First-principles data

## additional H atom in a-Ru50Ta50, most favorable site in a single supercell, 1.95, 1.97, 1.98 and 2.08 Å from nearby Ta atoms, zero-point energy not included
RPBE on rescaled r2SCAN geometries results
remark: the same calculation in r2SCAN missed its lab check on diffusion barriers; a learned potential made the glass
solution energy Es per dissolved atom at the energetically preferred site, from H2 gas: -0.27 eV

## OH-terminated amorphous SiO2 (4.1 OH nm⁻²), reaction O-H* + MoOCl4 → O-MoOCl3* + HCl at a full inhibitor layer of trimethoxy(propyl)silane (bound by Si(nPr)(OMe)3 + H* → SiC5H13O2* + CH4O; 2.8 per nm²), less one molecule per cell,, cell footprint 1.45 nm², gas pressure set to 10 Pa
transition-state theory on rev-vdW-DF2//r2SCAN+rVV10 results
remark: not checked against measurements; one patch of a glass that a learned potential made; the slab has a lower form; with estimated vibrations
activation energy of the reaction from the adsorbed state, from the local Arrhenius slope at 400 °C: 0.67 eV
base-10 logarithm of the unimolecular rate constant from the adsorbed state in s⁻¹ at 400 °C: 6.8
log10 of the reverse rate constant in s⁻¹ at 400 °C: 9.7
Ea,des of the gaseous product at 400 °C (Arrhenius): 0.59 eV
400 °C desorption rate constant of the gaseous product, as log10(k/s⁻¹): 11.3
log10 of the fraction of impinging molecules that react at 400 °C: -4.4